Calculated properties

With r2SCAN, we obtain for the C atom occupying a grain-boundary interstice in hcp Ru, asymmetric 64° boundary, (8 9̄ 1 12)/(3 2 5̄ 1̄8) (position 3 in the MLIP stability order of 106 sites (most stable = 1), coverage of 0.8 solute atoms per nm²) (remark: not checked against measurements) a segregation energy relative to the most stable bulk Ru site (negative = bound) of -1.63 eV.